| crystal | space group | case | theory | remark | formation energy per atom [eV per atom] | observed |
|---|---|---|---|---|---|---|
| ordered In₀.₅GaAl₀.₅O₃ | #146 | - | DFT-PBEsol | - | -2.1 | - |
| ordered Ba₀.₇₅Sr₀.₂₅SnO₂ | #1 | - | SevenNet-l3i5+D3(BJ) (machine-learned potential) | - | -2.1 | - |
| W2MoS3Se3 | Cm | sheet, 1 layer | PBE+D3(BJ) | - | -0.7 | - |
| Sc3Al2N5 | C2/m | - | SevenNet-0 (machine-learned potential) | - | -1.6 | - |
| CdAlInO₄ | #74 | - | DFT-PBE | - | -1.9 | - |
| rock-salt CaO | Fm-3m | - | vdW-DF | doubtful: it includes the strain energy of another functional's geometry | -3.2 | formation enthalpy = -635.5 kJ/mol, or -3.293 eV/atom (cubic, 293 K) |
| AgAlSSe | Cc | - | DFT-PBE | - | -0.7 | - |
| LiNbO3-type lithium tantalate | - | - | DFT-PBEsol | doubtful: it includes the strain energy of another functional's geometry | -2.8 | formation enthalpy = -1419.2 kJ/mol (hexagonal, 298 K) |
| titanium tetrabromide | #15 | - | r2SCAN+D3(BJ) | - | -1.6 | TiBr4 (cubic, Pa-3): formation enthalpy = -1.28 eV/atom |
| Fe2P-type Pd₂Ge | - | - | DFT-PBE | - | -0.5 | - |
| V₂MnCoSb₂ | #160 | - | DFT-r2SCAN | doubtful: it includes the strain energy of another functional's geometry | -0.1 | - |
| ZrMoCS | #187 | - | DFT-PBEsol | - | -0.9 | - |
| CuPt-ordered GaAs₀.₅Sb₀.₅ | #160 | - | DFT-PBEsol | - | -0.2 | - |
| YAl₂N₃ | #164 | - | SevenNet-l3i5 (machine-learned potential) | - | -1.2 | - |
| ordered Mg₀.₈Zn₀.₂O | #166 | - | DFT (LDA) | doubtful: it includes the strain energy of another functional's geometry | -2.8 | - |
| LiSrAlIn₂P₄ | #111 | - | PBE+D3 | - | -0.6 | - |